With r2SCAN with HSE06 band edges, we obtain for Mn on the Zr site in SrZr(PO4)2 (space group P-1, No. 2) (in the growth that favours it most) (remark: further charges may be stable) an E_form (EF at midgap) of 0.86 eV.
With r2SCAN, we obtain for ordered Rb0.5Na0.5OsO4 (space group C2/m, No. 12) an EFG tensor eigenvalue Vzz for Os of 26.8 ×10²¹ V/m², an EFG asymmetry (Os) of 0.11, an Os quadrupolar coupling constant CQ (absolute value) of 557 MHz and a position of the highest-frequency peak in the osmium NQR spectrum of 279 MHz.
Calculations on Nb on the Hf site in cotunnite hafnium oxide (in the growth that favours it most) with r2SCAN with HSE06 band edges (remark: further charges may be stable) yield an E_form (EF at midgap) of -0.23 eV.
With r2SCAN, we obtain for Tb on AlN(000-1) an interfacial energy of 0.06 J m⁻².
Calculations on Ba2CdUO6 (space group Fm-3m) with r2SCAN+SOC (remark: The undoped crystal's own electrons and holes change the coefficient by 10 μV/K or more up to 10¹⁹ per cm³ at 900 K, and the second set's often at heavier doping and lower temperature too. Those values, of which some even have their sign reversed, hang on the gap, and on giving electrons and holes the same relaxation time. r2SCAN usually makes a gap too narrow. HSE06 gives these bands a gap of 3.32 eV; The electrons are so heavy that they may hop rather than move in bands, which the calculation assumes) yield an undoped thermopower S at 900 K with relaxation time inversely proportional to the DOS of 992 μV/K.
Calculations on kesterite-type copper zinc germanium sulfide (on the r2SCAN structure) with G0W0@r2SCAN, plus r2SCAN's shift by spin-orbit coupling yield a computed Eg^dir of 1.85 eV. Experiment gives it a band gap of 1.85 eV (kesterite, direct).
Calculations on Ir2AuSi4 (space group R-3m, No. 166) with r2SCAN yield an EFG tensor eigenvalue Vzz for Ir of -5.20 ×10²¹ V/m², an EFG asymmetry (Ir) of 0.00, an Ir quadrupolar coupling constant CQ (absolute value) of 103 MHz, a position of the highest-frequency peak in the iridium NQR spectrum of 51.3 MHz, an EFG tensor eigenvalue Vzz for Au of -31.9 ×10²¹ V/m² and an EFG asymmetry (Au) of 0.00.
With GW (G0W0@r2SCAN), we obtain for CdGeN2 (space group Pna21) a bandgap calculated with spin–orbit coupling (SOC) of 2.39 eV.
Calculations on Li3Co2Fe2O8 (space group P-1, No. 2) with r2SCAN+U yield an average electron effective mass of 17.00 m_e.
Calculations on Zr4MnZn3 (space group P4/mmm) with r2SCAN+SOC yield an orbital contribution to the Mn magnetic moment with spins oriented along the c axis of 0.000 μ_B and a manganese orbital moment m_orb for S ∥ a of 0.002 μ_B.
With r2SCAN, we obtain for CaIr4In2Ge4 (space group I-42m, No. 121) an Ir quadrupolar coupling constant CQ (absolute value) of 312 MHz and a position of the highest-frequency peak in the iridium NQR spectrum of 160 MHz.
With r2SCAN+rVV10, we obtain for the Mössbauer hyperfine parameters of 189Os in potassium hexabromoosmate (K2OsBr6) (space group C2/m, No. 12) an Os Mössbauer quadrupole coupling constant e²qQ of 24.71 mm/s, an EFG tensor eigenvalue Vzz for Os of 34.7 ×10²¹ V/m² and an EFG asymmetry (Os) of 0.10.
With r2SCAN+rVV10 and r2SCAN, we obtain for CsCd4As3 (space group P4/mmm) an electron polaron effective mass of 0.085 m_e and a hole polaron effective mass of 0.36 m_e.
Calculations on ordered Ba0.25Sr0.75 (space group Immm, No. 71) with r2SCAN yield a V/N of 59.1 Å^3/atom.
With r2SCAN, we obtain for NbRhPt2 (space group P4/mmm, No. 123) an EFG tensor eigenvalue Vzz for Pt of -6.68 ×10²¹ V/m² and an EFG asymmetry (Pt) of 0.38.
Calculations on Ni2PdPt (space group P4/mmm, No. 123) with r2SCAN+SOC yield an orbital contribution to the Pd magnetic moment with spins oriented along the c axis of 0.001 μ_B, an orbital contribution to the Pt magnetic moment with spins oriented along the c axis of 0.135 μ_B, a nickel orbital moment m_orb for S ∥ a of 0.047 μ_B, a palladium orbital moment m_orb for S ∥ a of 0.024 μ_B and a platinum orbital moment m_orb for S ∥ a of 0.128 μ_B.
With r2SCAN+rVV10, we obtain for Tl2BiAuCl6 (space group P1, No. 1) an EFG tensor eigenvalue Vzz for Au of -34.2 ×10²¹ V/m² and an EFG asymmetry (Au) of 0.20.
With r2SCAN+rVV10 shifted to the HSE06 gap, we obtain for C8H6N2S6 (space group P21/c) an index of refraction at 589 nm of 1.77.
Calculations on Y5Ir2Ga (space group I4/mcm) with r2SCAN yield an EFG tensor eigenvalue Vzz for Ir of -17.7 ×10²¹ V/m², an EFG asymmetry (Ir) of 0.16, an Ir quadrupolar coupling constant CQ (absolute value) of 349 MHz and a position of the highest-frequency peak in the iridium NQR spectrum of 175 MHz.
Calculations on La2CuGe2 (space group C2/m, No. 12) with r2SCAN yield an EFG asymmetry (Cu) of 0.08.
Calculations on Cr2MnFe (space group Pmmm) with r2SCAN+SOC yield an anisotropy constant K of 0.22 MJ/m³, an E_MAE of 0.023 meV per magnetic atom, a μ₀H_a of 0.80 T, a hardness parameter κ of 0.75 and a theoretical limit of the magnetic energy product (BH)_max of 99 kJ/m³.
Calculations on Cu2Mo3Se4 (space group P-1, No. 2) with r2SCAN yield an energy of the lowest-lying plasmon of 20.74 eV and a hyperbolic window width of 0.00 eV.
Calculations on MgHfPt4Si2 (space group Amm2) with r2SCAN yield a Hf quadrupolar coupling constant CQ (absolute value) of 800 MHz.
With r2SCAN, we obtain for Y2PdAu (space group P21/m, No. 11) an EFG tensor eigenvalue Vzz for Au of -16.8 ×10²¹ V/m² and an EFG asymmetry (Au) of 0.73.
With r2SCAN, we obtain for RbPbIO6 (space group P6322) a √⟨u²⟩ per Cartesian component for Rb at 298 K of 0.138 Å, a √⟨u²⟩ per Cartesian component for Pb at 298 K of 0.102 Å, a √⟨u²⟩ per Cartesian component for I at 298 K of 0.093 Å and a √⟨u²⟩ per Cartesian component for O at 298 K of 0.118 Å.
With HSE06, we obtain for Se on the O site in melt-quenched amorphous Hf2Si2N2O5 (remark: this method failed its lab check in oxides; a learned potential made the glass; the carrier often lies away from the defect) a site-to-site standard deviation of the ε(0/-1) transition level relative to the valence band maximum of 0.37 eV.
With r2SCAN, we obtain for a neutral Nb monovacancy in Nb5Ru4Si4 (space group I4/m, No. 87) (site 2a at 0 0 0, Nb-rich) (remark: ends as Ru on Nb's site, 4.6 Å from a vacancy of Ru) an energy of formation of 2.75 eV.
Calculations on yttrium metaphosphate (YP3O9) (space group C2221, No. 20) (at 300 K) with r2SCAN yield a phonon frequency below which 50% of the heat is carried of 70 1/cm and a phonon frequency below which 90% of the heat is carried of 270 1/cm.
Calculations on hole carriers in Nd4Cu2O7 (space group C2/m, No. 12) with HSE06 yield a thermoelectric power (TEP) at 600 K with doping of 1e+18 per cubic centimetre of 768 μV/K, a thermoelectric power (TEP) at 600 K with doping of 1e+19 per cubic centimetre of 570 μV/K, a thermoelectric power (TEP) at 600 K with doping of 1e+20 per cubic centimetre of 371 μV/K and a thermoelectric power (TEP) at 600 K with doping of 1e+21 per cubic centimetre of 166 μV/K.
With r2SCAN with HSE06 band edges, we obtain for V on Mo's site in scheelite-type BaMoO4 (space group I41/a) (in the growth that favours it most) an E_form (EF at midgap) of 0.79 eV.
Calculations on Sb on the Ge site in CaGe4O9 (space group C2, No. 5) (site 2a at 0 0.69 0) with r2SCAN with HSE06 band edges yield a number of unpaired electrons in the +1 charge state of 0.00, a number of unpaired electrons in the 0 charge state of 1 and a number of unpaired electrons in the -1 charge state of 0.00.
With r2SCAN with HSE06 band edges, we obtain for F on the O site in magnesium orthosilicate (Mg2SiO4) (space group Fd-3m, No. 227) (in the growth that favours it most) an E_form (EF at midgap) of 0.82 eV.